Calculated properties

formula, case, theory, remark, adsorbate binding energy E_b (more negative = stronger binding) [eV]
"AlMe2(OiPr) adsorbed on hydroxylated bixbyite In2O3(111), with 3.4 bridging OH per nm²", "molecular adsorption, coverage 0.56 nm⁻²", ωB97M-V//r²SCAN+rVV10, "not checked against measurements; counts from the monomer, though the vapour can be largely dimers", -3.11